Computed values

formula & symmetry & case & functional & result \\
\hline
SeBr$_{2}$ (selenium dibromide) & Pbcn & - & r2SCAN+rVV10 & main component V$_{zz}$ of the bromine EFG tensor 61.48 10²¹ V/m²; Br quadrupolar asymmetry parameter η$_{Q}$ 0.32; ⁷⁹Br NQR frequency 233.3 MHz; C$_{Q}$(⁷⁹Br) 458.9 MHz \\
Bi$_{3}$Se$_{4}$Br & C2/m & - & r2SCAN+rVV10 & main component V$_{zz}$ of the bromine EFG tensor -8.39 10²¹ V/m²; Br quadrupolar asymmetry parameter η$_{Q}$ 0.48; ⁷⁹Br NQR frequency 32.5 MHz; C$_{Q}$(⁷⁹Br) 62.60 MHz \\
AlTeBr$_{3}$Cl$_{4}$ & P2$_{1}$3 & element: Br & r²SCAN & main component V$_{zz}$ of the bromine EFG tensor 63.14 10²¹ V/m²; Br quadrupolar asymmetry parameter η$_{Q}$ 0.02; C$_{Q}$(⁷⁹Br) 471.3 MHz; ⁷⁹Br NQR frequency 235.7 MHz \\
Tl2PtBr4 & P4/mmm & - & r²SCAN & main component V$_{zz}$ of the bromine EFG tensor 36.64 10²¹ V/m²; Br quadrupolar asymmetry parameter η$_{Q}$ 0.09; ⁷⁹Br NQR frequency 136.9 MHz; C$_{Q}$(⁷⁹Br) 273.5 MHz \\
demicheleite-(Br) (bismuth sulfide bromide) & - & - & r2SCAN+rVV10 & main component V$_{zz}$ of the bromine EFG tensor -17.11 10²¹ V/m²; Br quadrupolar asymmetry parameter η$_{Q}$ 0.41; ⁷⁹Br NQR frequency 65.6 MHz; C$_{Q}$(⁷⁹Br) 127.7 MHz \\
TlBrF$_{4}$ & I4/mcm & - & r2SCAN+rVV10 & main component V$_{zz}$ of the bromine EFG tensor -157.77 10²¹ V/m²; Br quadrupolar asymmetry parameter η$_{Q}$ 0.01; ⁷⁹Br NQR frequency 588.82 MHz; C$_{Q}$(⁷⁹Br) 1177.64 MHz \\